Q: What does r2SCAN+rVV10 give for the band of the umbrella of CH3 bonded to C (mixed with the wag of CH2 bonded to C and O; 2 modes per cell) at the reacting site after the step O-H* + SiMe3(OEt) → O-SiMe2(OEt)* + CH4 on SiO₂ (amorphous, surface OH: 4.1 nm⁻²) (1.5 nm² cell) (remark: such values missed their lab check in r2SCAN+rVV10; one small patch, and a learned potential made the glass; the product may have lower forms)?
A: The harmonic wavenumber (intensity-weighted mean) is 1400 cm-1 and the harmonic wavenumber with D in place of H is 1185 cm-1.

Task: estimate the DFT-PBEsol result for the band of the rock of CH3 bonded to C (mixed with the C-C stretch of CH3 bonded to C; the higher in wavenumber of 2 such; 2 modes per cell) at the reacting site after the step N-H* + Hf(NEtMe)4 → N-Hf(NEtMe)3* + HNEtMe on silicon (100)-(2×1) surface with one NH₂ group and one hydrogen atom per dimer and the groups lined up on one side of the row (1.2 nm² cell) (remark: the product may have lower forms).
Answer: harmonic wavenumber (intensity-weighted mean) 1041 cm-1

Task: estimate the r2SCAN+rVV10 result for the band of the bend of NH bonded to Hf and two Si (the lower in wavenumber of 2 such; one mode per cell) at the reacting site after the step N-H* + Hf(NMe2)4 → N-Hf(NMe2)3* + HNMe2 on amorphous Si3N4 with 4.3 NH2 and 4.3 NH per nm² (1.2 nm² cell) (remark: such values missed their lab check in r2SCAN+rVV10; one small patch, and a learned potential made the glass; the product may have lower forms).
Answer: harmonic wavenumber 959 cm-1